crystal, symmetry, system, method, remark, result
Sr2Pt3AgAl4, P-4m2, "neutral Sr vacancy, 30-atom cell", OFR2, -, average DOS within approximately ±0.4 eV of the Fermi level 0.496 states/eV per atom
Pb7S3Se4, "C2/m, no. 12", "(110) slab, slab thickness = 8.3 Å", HSE06 hybrid DFT, -, surface energy 0.3 J/m^2
Rb2InGaAs2O, "Cm, no. 8", -, MACE-MPA-0+D3(BJ) (machine-learned potential), -, atomic volume 25 Å3/atom
LaMnOTe2, "C2/m, no. 12", "I-for-Te substitution (I_Te) (3-fold site), on 1 of 12 sublattice sites", PBEsol+DMFT, not the ground state, maximum PM-phase persistent d-shell moment 4.441 μ_B; maximum equal-time d-shell moment 4.489 μ_B
Zr4Ti3N7, P-1, "neutral N vacancy (next to 6 Zr), 28-atom cell, from the pure elements", r2SCAN meta-GGA, -, defect formation energy 3.6 eV
HfTi2N3, "P-1, no. 2", -, HSE06 hybrid DFT, -, average DOS within approximately ±0.4 eV of the Fermi level 0.332 states/eV per atom
ordered Ga0.75Al0.25P0.75As0.25, "Pm, no. 6", -, rMS-RPBEl, -, ΔEf -0.4 eV atom⁻¹
PrTeCl, P4/nmm, "(100) surface, 4.4 Å film", GGA-PBEsol, -, net magnetization 0.7 μB per atom
Ti4PtZn, P4/mmm, -, SevenNet-l3i5 (machine-learned potential), -, compression modulus 134 GPa
Pt5Al, "C2/m, no. 12", "(100) slab, slab thickness = 5.7 Å", BEEF-vdW, -, work function 5.6 eV
Si5C3, I-42m, "neutral Si interstitial, 32-atom cell, C-rich", GGA-PBEsol, -, defect formation energy 4.6 eV
BaAuBiSe3, "P21/m, no. 11", "(010) slab, slab thickness = 8.5 Å", HSE06 hybrid DFT, "doubtful: the cells may differ in a second way, such as a distortion that only some of them made, so their differences needn't come from the stated change", E_vac − E_CBM 4.2 eV